Computed values

ωB97X-D3(BJ) gives gaseous TiCl3(StBu)⁻ (doublet, anion of: (tert-butanethiolato)trichlorotitanium) a highest Hirshfeld spin population on one Cl atom of 0.04 and a Hirshfeld spin population on the tert-butanethiolato ligand of 0.04.
r²SCAN+rVV10 gives tetragonal (P42/nmc) ZrO2 with Ba on 6.25% of the cation sites and Mo on 6.25% of the cation sites (stress-free, one quasi-random Zr28Ba2Mo2O64 cell) (remark: the tetragonal cell is distorted, and is tetragonal only on average) an effective coordination number of Ba of 7.9, a mean bond length of Ba of 2.555 Å, an effective coordination number of Zr of 6.5, a mean bond length of Zr of 2.147 Å, an effective coordination number of Mo of 4.1 and a mean bond length of Mo of 1.807 Å.
scalar-relativistic r²SCAN gives an isolated pair of neutral B and Zn atoms (lowest electronic state found, spin-unrestricted) a net number of unpaired spins (0.8 Å apart) of 3, a net number of unpaired spins (0.9 Å apart) of 3, a net number of unpaired spins (1 Å apart) of 3, a net number of unpaired spins (1.1 Å apart) of 3, a net number of unpaired spins (1.2 Å apart) of 3 and a net number of unpaired spins (1.3 Å apart) of 3.
PBE0-D3(BJ)//ωB97X-D3(BJ) predicts that the gas-phase dissociative ionization e⁻ + PhNO2 → Ph⁺ + NO2 + 2 e⁻ (parent molecule: nitrobenzene) has a thermochemical threshold energy at 0 K of 11.28 eV.
r²SCAN molecular dynamics gives a recoiling Ge atom in Ge in Fd-3m (bonded to 4 Ge, 144-atom cell at 0 K, kicked about 3° off [100], 52° from pointing at a bonded neighbour, on a line that passes 1.9 Å from the Ge atom 1.5 Å ahead) (remark: not checked against measurements; from the kinematics of one head-on collision with a free atom) a minimum H ion energy to give the threshold recoil (for any lasting damage) of 304 eV, a minimum He ion energy to give the threshold recoil (for any lasting damage) of 82.8 eV, a minimum B ion energy to give the threshold recoil (for any lasting damage) of 36.4 eV, a minimum F ion energy to give the threshold recoil (for any lasting damage) of 24.9 eV, a minimum Ar ion energy to give the threshold recoil (for any lasting damage) of 17.9 eV and a minimum As ion energy to give the threshold recoil (for any lasting damage) of 16.4 eV.
RPBE//rev-vdW-DF2 predicts that SiF2CH3(a) → CH3(a) + SiF2(a) on the Si-terminated (111) surface of TiSi2 with the C54 structure has an activation barrier from the adsorbed reactant of 0.72 eV.
RPBE//rev-vdW-DF2 predicts that the RuF dissociation step (RuF(a) → Ru(a) + F(a)) on Ru(0001) with an existing silicon adlayer of 15.7 atoms/nm² (lateral cell area: 1.02 nm²) (remark: the barrier may be too high, as the path starts above the reactants' lowest state; the saddle has no imaginary mode on a rigid slab; the layer is metastable; an earlier saddle may be higher) has an activation barrier from the adsorbed reactant of 0.64 eV, a reverse activation barrier from the separately adsorbed products of 0.56 eV and an energy of the transition state less that on the clean surface, both relative to the gas of -1.58 eV.
DFT (r2SCAN) gives Re incorporated on the Zr sublattice (Re_Zr) in monoclinic zirconia (most favourable atomic arrangement for each defect charge) (remark: not checked against measurements) a transition level above valence band (+2/+1) of 1.46 eV, a pressure coefficient of the transition level's height above the valence band (+2/+1) of 1 meV/GPa and a pressure coefficient of the transition level's depth below the conduction band (+2/+1) of 0 meV/GPa.
ωB97X-D3(BJ) predicts that gaseous V(OiPr)3⁺ (doublet, cation of: triisopropoxovanadium) has a Hirshfeld charge on the V atom of 0.73 e, a Hirshfeld charge on each isopropoxo ligand of 0.09 e, a Hirshfeld spin population on the V atom of 1.04 and a Hirshfeld spin population on each isopropoxo ligand of -0.01.
ωB97M-V//ωB97X-D3(BJ) gives the gas-phase dissociation AuMe2(PMe3)⁺ → AuMe(PMe3) + CH3⁺ (remark: not checked against measurements) a dissociation energy at 0 K of 4.12 eV.
ωB97X-D3(BJ) gives gaseous CHFBr⁺ (singlet, cation of: bromofluoromethyl radical) a zero-point energy of 0.508 eV.
r²SCAN on r²SCAN+rVV10 geometries predicts that an O atom (bonded to S, and to Si of the surface; one of 2 alike) of intact adsorbed SO2 on bare Si(100), with buckled dimers (p(2×2)) (coverage 0.85 per nm²) has a Bader charge of O (ground state) of -1.34 e, a Bader charge of O (with the core hole, counting its charge) of -0.81 e, an adsorbate's gain of Bader electrons with the core hole (which overstates the charge transfer) of 0.31 and a range of the initial-state O 1s shifts over the like atoms (highest less lowest) of 0.08 eV.
harmonic transition-state theory on rev-vdW-DF2 gives SiCl3_ads → SiCl2_ads + Cl_ads on silicon-terminated tetragonal WSi2(112) (remark: this method missed its lab check on barriers) a log10 of the forward rate constant in s⁻¹ (200 °C) of 10.0, a log10 of the forward rate constant in s⁻¹ (300 °C) of 10.5, a log10 of the forward rate constant in s⁻¹ (400 °C) of 10.7 and a log10 of the backward rate constant in s⁻¹ (300 °C, per site at unit coverages) of 6.9.
RPBE//rev-vdW-DF2 predicts that the surface step CH3C(O)CHO* + O* → CH3C(O)CO* + OH* on the (111) face of copper (remark: not checked against measurements) has a reaction energy (each species adsorbed separately) of -0.23 eV.
rev-vdW-DF2//r²SCAN+rVV10 gives the reaction AlHMe2 → AlMe2* + H* (dissociative adsorption) on bare Rh(111) surface (lateral cell area of 0.99 nm²) (remark: not checked against measurements; its electronic state is in doubt; other bonds change too; r2SCAN+rVV10's magnetism here may be an artefact) a reaction energy (from the separated reactants to the product) of -3.09 eV.
PBE0-D3(BJ)//ωB97X-D3(BJ) gives the gas-phase ion-pair formation e⁻ + n-C5H12 → CH3CH2CH2CH2CH2⁺ (rearranged) + H⁻ + e⁻ (parent molecule: pentane) (remark: not checked against measurements) a thermochemical threshold energy at 0 K of 10.45 eV.
rev-vdW-DF2 gives NH3/RuSi(110), CsCl-type, Ru/Si-terminated surface (lateral cell area: 0.97 nm²) (remark: at best metastable in rev-vdW-DF2) a work function (7.2 per nm²) of 2.49 eV and a mean Bader charge per adsorbate (7.2 per nm²) of -0.04 e.
r²SCAN-D4/SMD//B3LYP-D4 predicts that the aqueous cleavage of the Si-Si bond of SiH2-SiH2 in the ring SiH2(SiH2)5 (a cluster model of amorphous silicon) by water (3 further explicit waters, in pure water, an alternative to the lowest path found, direct path with no adduct) (remark: this method missed its lab check; rough, as a constrained structure stands in for a saddle) has a Gibbs energy barrier at 25 °C (largest rise from the reactants or any minimum reached first) of 130.0 kJ/mol.
B2GP-PLYP-D3(BJ)//ωB97X-D3(BJ) gives the gas-phase dissociative ionization e⁻ + SiH2(OMe2) → SiH2 + Me2O⁺ + 2 e⁻ (remark: not checked against measurements) a thermochemical threshold energy at 0 K of 10.67 eV.
r²SCAN+rVV10//rev-vdW-DF2 predicts that the IrF dissociation step (IrF(a) → Ir(a) + F(a)) on Ir(211) with an existing hydrogen adlayer of 5.5 atoms/nm² (lateral cell area: 1.09 nm²) (remark: the same calculation in rev-vdW-DF2 missed its lab check on clean surfaces' barriers) has an activation barrier from the adsorbed reactant of 1.02 eV, a reverse activation barrier from the separately adsorbed products of 0.22 eV and an energy of the transition state less that on the clean surface, both relative to the gas of 0.84 eV.
TASK on r²SCAN+rVV10 geometries gives a (0001) slab of AlN in the wurtzite structure between the SrO faces of shorted SrNbO3(001) electrodes (t = 8 cation planes, SrNbO3 (Pm-3m perovskite) strained to film, abrupt, single-domain) (remark: not checked against measurements; the electrode is strained by up to 5.7%; an electrode reconstructed; sensitive to spin) an out-of-plane electric field in the film (negative if it opposes the polarization) of -20.2 MV/cm.
CCSD(T)//ωB97X-D3(BJ) predicts that gaseous ZnClI (name: chloroiodozinc) (remark: not checked against measurements) has an adiabatic ionization energy of 9.95 eV and an adiabatic electron affinity of 1.16 eV.
LAK ΔSCF on r²SCAN geometries predicts that an O atom (neighbours Zn at 1.84 Å (which has 3 O), Ga at 1.85 Å (4 O), Zn at 1.89 Å (3 O); 2.8 Å from the defect) at an O vacancy (charge +2; the missing O was bonded to 1 In and 3 Zn; nearest metals In at 2.2 Å, Zn at 2.3 Å, Zn at 2.4 Å, Zn at 2.5 Å and Ga at 3.6 Å) in amorphous InGaZnO4 of low density (5.24 g/cm³) (remark: not checked against measurements; a learned potential made the glass; includes a lasting rearrangement of the glass; without the cell's charged background, about 0.2 eV higher per unit of positive charge) has a core-level O 1s binding-energy shift (relative to its element's mean in the defect-free film) of 0.39 eV.
transition-state theory on r²SCAN+rVV10 predicts that the reaction HfCl4 → HfCl3* + Cl* at a full inhibitor layer of butylphosphonic acid (bound by BuPO3H2 → PC4H10O3* + ½ H2; 5.4 per nm²) on bare W(110) (1.48 nm² cell, gas at 10 Pa) (remark: not checked against measurements; from a constrained structure, not a true saddle; includes a rearrangement of the surface; the inhibitors move aside, over an unknown barrier; the top may be a constrained point on the way into the layer; with estimated vibrations) has a log10 of the reverse rate constant in s⁻¹ (250 °C) of -1.1.
DFT (r2SCAN) gives rock-salt nickel hydride (r2SCAN-optimized geometry) a ballistic conductance per area (across the (001) plane) of 1.10 ×10¹⁵ S/m², a ballistic conductance per area (across the (110) plane) of 1.08 ×10¹⁵ S/m² and a ballistic conductance per area (across the (111) plane) of 1.03 ×10¹⁵ S/m².
rev-vdW-DF2//r²SCAN+rVV10 predicts that the reaction O-H* + SiMe2(NMe2)2 → O-SiMe2(NMe2)* + HNMe2 (SiMe2(NMe2)2 = bis(dimethylamino)dimethylsilane) on β-Si3N4(0001) surface with OH and NH densities of 6.0 and 6.0 nm⁻², respectively (slab cell with a surface area of 1.50 nm²) (remark: not checked against measurements; the slab has a lower form) has a reaction energy (from the separated reactants to the adsorbed products) of -1.86 eV, a reaction energy (from the separated reactants to the separated products) of -1.01 eV and a desorption energy of the gaseous product of 0.86 eV.
DFT (r2SCAN) predicts that Fe incorporated on the Si sublattice (Fe_Si) in CoSi (cobalt monosilicide) in P213, No. 198 (remark: not checked against measurements) has a formation energy relative to that of Fe's most stable site (extreme Co-rich limit, where a native defect costs no energy) of 0.00 eV, a formation energy relative to that of Fe's most stable site (extreme Si-rich limit, where a native defect costs no energy) of 2.52 eV and a formation energy relative to that of Fe's most stable site (chemical potentials midway between their two extremes) of 0.84 eV.
a collision-limit estimate on PBE0-D3(BJ) gives the gas-phase reaction SiH3(OtBu) → SiH2(OtBu) + H (remark: not checked against measurements) a log10 of an upper bound on the high-pressure rate constant in s⁻¹ (200 °C) of -23.4, a log10 of an upper bound on the high-pressure rate constant in s⁻¹ (300 °C) of -16.3 and a log10 of an upper bound on the high-pressure rate constant in s⁻¹ (400 °C) of -11.4.
binary-encounter-Bethe (BEB) theory on Hartree-Fock orbitals with an ωB97M-V threshold predicts that gaseous Ta(SiH3)Cl4 (name: tetrachloro(silyl)tantalum) (remark: not checked against measurements; Hartree-Fock's electronic state may differ from DFT's) has a total electron-impact ionization cross section at 70 eV of 19.7 Å², a total electron-impact ionization cross section at 100 eV of 18.9 Å², a total electron-impact ionization cross section at 200 eV of 14.7 Å², a total electron-impact ionization cross section at 500 eV of 8.43 Å² and a total electron-impact ionization cross section at 1000 eV of 5.06 Å².
RPBE//r²SCAN+rVV10 predicts that the etch step (*Si)2SiF2 + HF(g) → (*Si)SiF3 + *SiH (HF breaking the Si-Si back bond; once the site has reacted with 1 F2) on Si0.5Ge0.5(100)-(2×1), with one F on each dimer atom (at the Si that starts bonded to F at 1.59, F at 1.59, Si at 2.33 and Si at 2.34 Å, whose 2.34 Å bond breaks, 1.22 nm² cell) (remark: not checked against measurements; one random arrangement of the alloy) has an adsorption energy before reaction (negative if bound) of -0.02 eV and a reaction energy (from the separated reactants to the product) of -0.77 eV.
DFT (r2SCAN) gives titanium substituted for nickel at the (011) twin boundary in MnP-structured NiSi (one solute per 0.66 nm² of boundary area) (remark: not checked against measurements) a Rice-Wang change in the work of separation per solute atom (negative if embrittling) (solute at its most stable site on either fracture surface) of -0.68 eV, a change in the work of separation per area (solute at its most stable site on either fracture surface) of -0.16 J/m² and a free-surface segregation energy from a substitutional site in bulk NiSi (negative if bound) (solute at its most stable site on either fracture surface) of -1.05 eV.
scalar-relativistic Hartree-Fock gives the Si + Au system (two neutral atoms in free space) (state: lowest found, energy reference: free atoms) (remark: not checked against measurements) an interaction energy (0.6 Å apart) of 887.7 eV, an interaction energy (0.7 Å apart) of 529.1 eV, an interaction energy (0.8 Å apart) of 329.1 eV, an interaction energy (0.9 Å apart) of 206.2 eV, an interaction energy (1 Å apart) of 128.4 eV and an interaction energy (1.1 Å apart) of 80.31 eV.